DFT results

## Ge<sub>2</sub>Sb<sub>2</sub>S<sub>5</sub> [No. 8]
r²SCAN results
mean distance between the S site and its first-shell neighbors: 2.777 Å

## Al<sub>2</sub>GaInS<sub>6</sub> [No. 8]
GGA-PBE results
mean distance between the S site and its first-shell neighbors: 2.430 Å

## Li<sub>2</sub>CS<sub>3</sub> [No. 12]
GGA-PBE results
mean distance between the S site and its first-shell neighbors: 1.715 Å

## PbPS<sub>3</sub> [No. 14]
GGA-PBEsol results
mean distance between the S site and its first-shell neighbors: 2.030 Å